We ran PBEsol + Landauer transport on the Σ31 (51-60) twin boundary in WC-type TaN (remark: the same calculation in r2SCAN missed its lab check on pure metals' clean boundaries; a lower structure may exist; sensitive to the cell, as the crystal has few channels) and found that its area-normalized resistance is 118 fΩ m², its 1 − T̄ (T̄ = mean electron transmission probability) is 84.2 % and its areal Landauer conductance is 0.007148 ×10¹⁵ S/m².

When a Ti substitutional (Ti_Os) in osmium (space group P63/mmc) is calculated with r2SCAN (remark: not checked against measurements), the E_sol(Ti) vs. bulk Ti is -1.18 eV.

When a Si atom (in C4H13N2Si; bonded to H and 2 N, and to O of the surface) of the adsorbed product of the step O-H* + SiH(NMe2)3 → O-SiH(NMe2)2* + HNMe2 on hydroxylated anatase TiO2(001), with 4.7 terminal OH per nm² (coverage 0.78 per nm²) is calculated with r2SCAN+rVV10 (remark: the real surface's full reconstruction is left out; the product may have lower forms), the interatomic distance between bonded Si and H atoms is 1.48 Å, the length of the shortest silicon–nitrogen bond is 1.70 Å, the maximum bond distance r_max(Si–N) is 1.76 Å, the d(Si–O_surf) is 1.64 Å and the perpendicular height above the outermost heavy atom of the adsorbate-free substrate is 1.7 Å.

We ran r2SCAN ΔSCF on r2SCAN+rVV10 geometries on an O atom (bonded to C, and to Zr of the surface; O-C 1.16 Å, O-surface Zr 2.49 Å; one of 2 alike) of intact adsorbed dicobalt hexacarbonyl tert-butylacetylene on bare monoclinic ZrO2(-111) (coverage 0.75 per nm²) (remark: its lab check passed, but had no case like this; at best metastable, as a reacted form is lower; less sure, as electrons probably drifted into a level that the hole pulls down) and found that its O 1s binding energy (referenced to the vacuum level of the adsorbate-free surface, calibrated to one measured line) is 538.30 eV, its O 1s relative binding energy (substrate line set to zero) is 3.15 eV and its final-state (screening) contribution to the O 1s binding energy shift from the substrate line is 0.72 eV.

When an isolated slab of 6 cation layers cleaved from bulk rutile TiO2 (P42/mnm) along the (110) plane (2×1 cell, bare, doped with 1 Zr for Ti per 38 Å² cell, dopants in the outermost cation layer) is calculated with one-shot HSE06 on r2SCAN+rVV10 orbitals and geometries (remark: not checked against measurements; one-shot gaps come out too wide in this compound; the k-mesh can miss a band edge), the EA (surface nearest the dopants) is 4.09 eV, the electron affinity (E_vac − E_C), far face is 4.42 eV and the calculated electronic band gap (counting any surface states) is 3.9 eV.

We ran r2SCAN on GaN with dual cation substitution by Ca (8.33%) and Zr (8.33%) in the layered-hexagonal (h-BN-type) phase, layers held planar (clamped to the wurtzite phase's (0001) plane at 0% biaxial strain, one quasi-random Ga40Ca4Zr4N48 cell) (remark: the same calculation in HSE06 missed its lab check) and found that its calculated electronic band gap (counting any defect levels) is 1.9 eV.

When the gas-phase dissociation YH(OiPr)2 → Y(OiPr)2 + H is calculated with B2GP-PLYP-D3(BJ)//ωB97X-D3(BJ) (remark: not checked against measurements), the BDE at 0 K is 2.79 eV.

We ran PBEsol at r2SCAN's lattice on the Al–N complex (Al_La–N_O) in hexagonal lanthanum(III) oxide (space group P-3m1) (charge -1, at a 4-fold site of O, C1 but nearly Cs symmetry) and found that its N–Al bond length at the defect is 1.872 Å and its average distance between the defect Al atom and 3 neighboring O atoms is 1.838 Å.